Calculated properties

* hydroxylated α-cristobalite SiO<sub>2</sub>(101) (single silanols, 4.9 OH/nm²), reaction O-SiH2(NEt2)* + N2H4 → O-SiH2(NHNH2)* + HNEt2 (co-reactant's ligand exchange; following O-H* + SiH2(NEt2)2 → O-SiH2(NEt2)* + HNEt2; the grafted Si is bonded to one O of the surface), lateral cell size 1.63 nm²: HSE06-D3(BJ)//r2SCAN+rVV10 (remark: not checked against measurements) energy of adsorption of the unreacted species (exothermic taken as negative) -0.88 eV, final-state energy with the by-product desorbed, referenced to the isolated reactants 0.11 eV, reaction energy from separated reactants to separated products at the most favorable site found -0.17 eV
* H-terminated Si(001)-(2×1) except at the reaction site, reaction SiCl4(g) → SiCl3* + Cl* (dissociative adsorption) at neighbouring atoms of two dimers in one row (bare Si and bare Si), lateral cell area of 2.36 nm²: r2SCAN+rVV10 (remark: not checked against measurements) precursor-state adsorption energy before reaction (negative = bound) -0.37 eV, ΔE<sub>rxn</sub> from the separated reactants to the product -2.62 eV